DFT results

## FeAg2Cu3Sn6 [P3m1, No. 156]
rSCAN results
remark: doubtful: it includes the strain energy of another functional's geometry
formation energy: 0.10 eV/atom